Computed values

Q: What does r²SCAN give for Zn₃Ca₄ [R-3m]?
A: The lightness (L*) is 82, the CIE a* is 3, the yellowness (b*) is 12 and the C*ab is 12.

Task: estimate the r²SCAN result for FeNi3B2 [Fmm2].
Answer: lightness (L*) 79, CIE a* 1, yellowness (b*) -1 and C*ab 1

Task: estimate the r2SCAN+rVV10 result for ZnLa₅Se₄ [I4/m].
Answer: lightness (L*) 64, CIE a* 5, yellowness (b*) 23 and C*ab 23

Task: estimate the r²SCAN result for Pd₅BaAs₃ [Cmcm].
Answer: lightness (L*) 78, CIE a* 2, yellowness (b*) 6 and C*ab 6

Q: What does r²SCAN give for Rh₄MgCa₂P₃ [P-4m2]?
A: The lightness (L*) is 79, the CIE a* is -3, the yellowness (b*) is 5 and the C*ab is 6.

Q: What does r²SCAN give for Mg₆CaSr₂ [P6/mmm]?
A: The lightness (L*) is 85, the CIE a* is 3, the yellowness (b*) is 2 and the C*ab is 4.

Task: estimate the r²SCAN result for Sn₃PdSc₃ [C2/m].
Answer: lightness (L*) 73, CIE a* 1, yellowness (b*) 1 and C*ab 2

Q: What does r²SCAN give for Ru₆V₇B₈ [P6/m]?
A: The lightness (L*) is 81, the CIE a* is 0.00, the yellowness (b*) is 0.00 and the C*ab is 0.00.

Task: estimate the r²SCAN result for D024 Pd₃Zr [P6₃/mmc].
Answer: lightness (L*) 82, CIE a* -3, yellowness (b*) -1 and C*ab 3

Task: estimate the r²SCAN result for PbPd₂La₂ [P4/mbm].
Answer: lightness (L*) 73, CIE a* 3, yellowness (b*) -2 and C*ab 4

Q: What does r²SCAN give for Al₂Ag₆Y [P4/mmm]?
A: The lightness (L*) is 87, the CIE a* is 0.00, the yellowness (b*) is 12 and the C*ab is 12.

Task: estimate the r²SCAN result for Ir₇Lu₄Ge₆ [Im-3m].
Answer: lightness (L*) 75, CIE a* 0.00, yellowness (b*) -3 and C*ab 3